Simulation summary

formula & case & method & remark & max. Cl depth relative to the highest host atom (positive below, negative above) [angstrom] & projectile–H distance of closest approach [angstrom] & projectile–N distance of closest approach [angstrom] & projectile–Si distance of closest approach [angstrom] \\
\hline
rearranged amorphous Si3N4 with NH2 and NH groups & one impact of a neutral 5 eV Cl atom, incident along the normal, aimed at a point 0.1 Å from the highest Si atom, on a line that passes 0.60 Å from H 0.7 Å above the top and 0.66 Å from N at the top, slab at 0 K & r2SCAN molecular dynamics & one trajectory, not a mean; a learned potential made the glass & 0.39 & 1.48 & 2.00 & 1.94 \\